| Crystal | Space group | System | Functional | Result |
|---|---|---|---|---|
| Zr4CN3 | Cmmm, orthorhombic | uniaxial strain ε = -2% along [001] | LDA | mean density of states in a window of roughly ±0.2 eV centred on E_F 0.262 states/eV per atom; strain energy per atom 6.249 meV per atom; σ (uniaxial, tension positive) -8.612 GPa |
| Fe3Zn4 | C2/m, monoclinic | - | PBEsol | mean density of states in a window of roughly ±0.2 eV centred on E_F 0.609 states/eV per atom; spin polarisation in the vicinity of the Fermi level -34.12 %; maximum site-projected spin moment 2.241 μB |